Computed values

Ge3Si (No. 115), temperature: 300, carriers: holes, doping: 19 by AMSET in r²SCAN with spin-orbit coupling → μh (AMSET, 300 K) 4867 cm² V⁻¹ s⁻¹, AMSET-predicted Seebeck coefficient α at nh = 10¹⁹ cm⁻³ and T = 300 K 250 μV K⁻¹, AMSET power factor S²σ at optimal hole doping at 300 K 47.9 μW/(cm K²)
Ag2GaAlO4 (No. 164), temperature: 300, carriers: holes, doping: 19 by AMSET in r²SCAN → μh (AMSET, 300 K) 10 cm² V⁻¹ s⁻¹, AMSET-predicted Seebeck coefficient α at nh = 10¹⁹ cm⁻³ and T = 300 K 549 μV K⁻¹, AMSET power factor S²σ at optimal hole doping at 300 K 68.5 μW/(cm K²)